DFT results

With r2SCAN+rVV10, we obtain for the O-graphene system (single atom, defect-free sheet, no substrate) (at the maximum of the minimum-energy path through the sheet) (remark: bonds of the sheet break open) a frozen-sheet ν̃_harm of the highest guest mode of 1544 cm^-1, a harmonic vib. freq. of the guest (2nd highest, frozen host) of 447 cm^-1 and a harmonic wavenumber of the guest with the sheet held still (3rd highest mode, negative if imaginary) of -460 cm-1.
With HSE06 on r2SCAN+rVV10 geometries, we obtain for antipolar Pbca-ZrO₂ with 6.25% of the host cations replaced by indium and 1.56% of the oxygen sites left vacant to compensate (fully relaxed, single Zr₃₀In₂O₆₃ SQS) (remark: not checked against measurements) a HOMO energy relative to the polar Pca2_1 phase, anion-aligned of -0.11 eV and an E_CBM − E_CBM(polar Pca21 phase), aligned at the anions of -0.13 eV.
With PBEsol on HSE06 geometries, we obtain for the phosphorus–vacancy complex (P(C)–V(C)) in 4H-carborundum (4H polytype, charge +2, spin 1/2, on the quasi-cubic site of C and the quasi-cubic site of C, about C1 symmetry, nucleus: P with 4 Si at 2.16 to 2.21 Å, part of the defect, 3.56 Å from the atom with the most spin) a net unpaired spin inside the atomic Voronoi polyhedron of 0.008 electrons.
Calculations on isomerization of the cyclic adsorbate cyclo[CCH(O)CH₂CH₂CCHCH₂CH]* to ring-opened CCHCH₂CHCCH₂CH₂CHO* on Ru(0001) with optB88-vdW//rev-vdW-DF2 (remark: not checked against measurements) yield an energy change of the surface reaction, each species adsorbed on its own of -0.46 eV.
Calculations on the reaction SiH4* → SiH3* + H* on Mo(110) precovered with 8.0 O per nm² (1.12 nm² cell) with harmonic transition-state theory on RPBE//rev-vdW-DF2 (remark: the layer rearranges into a higher form than its reference, and a lower one may exist; an adsorbed state may be short-lived; it may split as it lands) yield a decadic logarithm of the forward rate coefficient in s⁻¹ at 200 °C of 10.4, a decadic logarithm of the forward rate coefficient in s⁻¹ at 300 °C of 10.9 and a decadic logarithm of the forward rate coefficient in s⁻¹ at 400 °C of 11.3.
With transition-state theory on HSE06-D3(BJ)//r2SCAN+rVV10, we obtain for the reaction [C7H17NO2Si]H* + MoCl5 → [C7H17NO2Si]MoCl4* + HCl at a full inhibitor layer of (3-aminopropyl)triethoxysilane (bound by APTES + H* → SiC7H18NO2* + C2H6O; 1.4 per nm²) on amorphous SiO₂ surface bearing 4.1 OH groups per nm² (A = 1.45 nm², P = 10 Pa) (remark: not checked against measurements; an unconfirmed saddle; one patch of a glass that a learned potential made; the separated products may be too high; the slab has a lower form; with estimated vibrations) a log10 of the site-normalised net rate (s⁻¹) at 250 °C, parallel reactions not considered of 2.7, a log10 of the site-normalised net rate (s⁻¹) at 400 °C, parallel reactions not considered of 2.1 and a log10 of the site-normalised net rate (s⁻¹) at 550 °C, parallel reactions not considered of 1.8.
With r2SCAN meta-GGA, we obtain for the Σ9(221)[11̄0] symmetric tilt GB in fcc Ir (remark: this method missed its lab check) a grain boundary energy per unit area of 1.286 J m⁻² and an excess volume divided by interface area, δV of 0.30 angstrom.
With DD-RSH-CAM, we obtain for tantalum at the titanium position (Ta(Ti)) in anatase titania a r_min(Ta–O), charge state q = +1 of 1.95 angstrom and a Ta dopant offset from the lattice site at q = +1 of 0.00 angstrom.
Calculations on the reaction CH* → C* + H* on Si-terminated Mo5Si3(110) with harmonic transition-state theory on RPBE//rev-vdW-DF2 yield a decadic logarithm of the forward rate coefficient in s⁻¹ at 200 °C of -2.8, a decadic logarithm of the forward rate coefficient in s⁻¹ at 300 °C of 0.0, a decadic logarithm of the forward rate coefficient in s⁻¹ at 400 °C of 1.9 and a log10 kb (s⁻¹ per site, unit coverages) at 300 °C of 5.5.
With r2SCAN-D4/SMD//B3LYP-D4 with 12 explicit outer waters, we obtain for the aqueous equilibrium [In(H2O)6]³⁺ + C4H4O5²⁻ ⇌ [In(C4H4O5)(H2O)3]⁺ + 3 H2O (ligand, in any protonation state: L-malate) (remark: the same calculation in ωB97M-V/SMD missed its lab check; the method's mean absolute error on like measurements is 1.9 log units) a log K for binding at 25 °C of 9.5.
Calculations on a neutral H atom interacting with a neutral O atom in vacuum (lowest-lying state found, classical elastic scattering, repulsive part of the interaction, vs. relative kinetic energy) with scalar-relativistic r2SCAN (remark: not checked against measurements) yield a transport cross-section σtr at E = 100 eV of 0.373 Å², a transport cross-section σtr at E = 300 eV of 0.151 Å² and a transport cross-section σtr at E = 1000 eV of 0.0381 Å².
Calculations on bond cleavage in SiH₂CH₃* to yield CH₃* and SiH₂* on the Si-terminated TiSi(210) slab (bulk cell with b < c < a) with r2SCAN+rVV10//rev-vdW-DF2 (remark: not checked against measurements) yield an energy change of the surface reaction, each species adsorbed on its own of 0.67 eV.